{"compound": "K2Cd(O2)(SeO4)2", "space_group": "P-1", "method": "r2SCAN shifted to the HSE06 gap", "direct absorption onset at α = 1 μm⁻¹ [eV]": 4.11, "calculated offset of the absorption onset above the band gap [eV]": 0.11, "direct absorption onset at α = 10 μm⁻¹ [eV]": 6.88, "linear absorption coefficient (direct transitions, 589 nm) [per μm]": 0.00, "limiting efficiency of a 0.5-micrometre-thick solar cell based on the direct absorption spectrum [%]": 0.0}